When the Ag_Zn defect (site 2 of 2) in rhombohedral Zn2HgCdTe4 [No. 160] (1-in-8 replacement) is calculated with PET-OMat-S (machine-learned potential), the substitutional energy is 0.76 eV. We ran r2SCAN meta-GGA on the Ag_Ru defect (site 2 of 3) in tetragonal RhRu3Y4 [No. 123] (1-in-12 replacement) and found that its substitutional energy is -0.51 eV. When the Sn_Pt defect in cubic Bi2Pt3Se2 [No. 199] (1-in-12 replacement) is calculated with r2SCAN+SOC (remark: doubtful: it includes the strain energy of another functional's geometry), the substitutional energy is 1.19 eV. When the Y_Sr defect in tetragonal Cu4Ni4Sr3 [No. 121] (1-in-9 replacement) is calculated with PET-MAD-S 1.6 (machine-learned potential), the substitutional energy is -0.52 eV. We ran HSE06 hybrid DFT on the C_P defect (next to 2 Ga and 2 In) in monoclinic Ga2In3P2As3 [No. 8] (1-in-6 replacement) and found that its substitutional energy is 3.61 eV. When Na substituting for Ta in Ta2N [P-31m] (1 in 18) is calculated with r2SCAN meta-GGA, the substitutional energy is 2.29 eV. We ran DFT-LDA on the Br_S defect (site 4 of 4) in orthorhombic MoWTa2S8 [No. 44] (1-in-16 replacement) (remark: doubtful: it includes the strain energy of another functional's geometry) and found that its substitutional energy is 0.77 eV. We ran r2SCAN meta-GGA on Zn substituting for V in tetragonal LaVO4 [I41/amd] (1 in 6) and found that its substitutional energy is 11.28 eV. We ran DFT (PBEsol) on Sn substituting for Al in CoNiCuAl [F-43m] (1 in 8) and found that its substitutional energy is 0.90 eV. We ran PET-OMat-S (machine-learned potential) on Ge substituting for Si in Co3Si [I4/mcm] (1 in 8) and found that its substitutional energy is 0.98 eV. We ran HSE06 hybrid DFT on the Zn_Ga defect in trigonal Al3GaN2P2 [No. 156] (1-in-4 replacement) (remark: doubtful: it includes the strain energy of another functional's geometry) and found that its substitutional energy is 0.39 eV. We ran DFT (PBEsol) on the Co_Ni defect in cubic NiCuP [No. 216] (1-in-8 replacement) and found that its substitutional energy is 0.07 eV. We ran r2SCAN meta-GGA on the Zr_Ta defect (8-fold site) in tetragonal MoTa [No. 139] (1-in-16 replacement) and found that its substitutional energy is 0.68 eV. When Rh substituting for Co (site 1 of 2) in Sc4FeCo3 [I4/mmm] (1 in 12) is calculated with AM05 (remark: doubtful: it includes the strain energy of another functional's geometry), the substitutional energy is -1.16 eV. We ran DFT (PBEsol) on the Tl_In defect in tetragonal InAuBa2O4 [No. 123] (1-in-4 replacement) and found that its substitutional energy is 2.81 eV. When the Co_Pd defect (site 1 of 5) in tetragonal Pd12Hf3Mg [No. 123] (1-in-24 replacement) is calculated with N12 (remark: doubtful: it includes the strain energy of another functional's geometry), the substitutional energy is 1.38 eV. We ran r2SCAN meta-GGA on Cd substituting for In (site 1 of 3) in In3Ga5As8 [Pm] (1 in 6) and found that its substitutional energy is 0.95 eV. When the Ru_Bi defect in hexagonal Bi2Si3O9 [No. 176] (1-in-4 replacement) is calculated with r2SCAN+rVV10 (remark: doubtful: it includes the strain energy of another functional's geometry), the substitutional energy is 3.83 eV. When the Ni_Co defect in tetragonal Al4CoRu3 [No. 123] (1-in-4 replacement) is calculated with DFT-LDA (remark: doubtful: it includes the strain energy of another functional's geometry), the substitutional energy is -0.21 eV. We ran HSE06 hybrid DFT on the N_C defect (site 1 of 2) in rhombohedral Ti5C4O [No. 166] (1-in-16 replacement) and found that its substitutional energy is -1.41 eV. We ran DFT-LDA on the Cd_Cu defect (site 1 of 2) in enargite-type Cu3PSe4 (1-in-12 replacement) (remark: doubtful: it includes the strain energy of another functional's geometry) and found that its substitutional energy is 0.14 eV. When N substituting for O (site 4 of 4) in monazite-type CaSeO4 [P21/c] (1 in 16) is calculated with r2SCAN+D3(BJ), the substitutional energy is 4.73 eV. We ran HSE06+D3(BJ) on the Bi_Te defect (5-fold site) in β-TeI [No. 12] (1-in-12 replacement) (remark: doubtful: it includes the strain energy of another functional's geometry) and found that its substitutional energy is -0.08 eV. When the Mn_Pd defect in tetragonal Ni6PdPt [No. 123] (1-in-4 replacement) is calculated with DFT (PBEsol), the substitutional energy is -0.26 eV.